DFT results

| compound | symmetry | functional | Im ε_inter at ħω = 3 eV | Im ε_inter at ħω = 5 eV |
|---|---|---|---|---|
| ZrGaH | No. 62 | r²SCAN | 15 | 10 |
| ZrNiAs | No. 187 | r²SCAN | 12 | 10 |